Calculated properties

Ta2Nb5Pd (I4/mmm, tetragonal) by HISS => electronic DOS in a window of about ±0.4 eV centered on the Fermi energy 0.793 states/eV per atom
Pd2Au5Ag (Pbam, orthorhombic), Cd at the Ag position (CdAg), 1 of 4 replaced by r²SCAN-L => electronic DOS in a window of about ±0.4 eV centered on the Fermi energy 0.313 states/eV per atom